Calculated properties

Crystal  System  Functional  Remark  Mean bond distance of Ti to its bonded neighbours [Å]
Pca2_1 HfO2:(Y,Ti) with 12.5% Y and 6.25% Ti on the cation sublattice and 3.12% charge-compensating V_O on the O sublattice  0 GPa, Hf26Y4Ti2O62 quasirandom supercell, single configuration  r2SCAN+rVV10  the polar phase is strongly distorted  1.957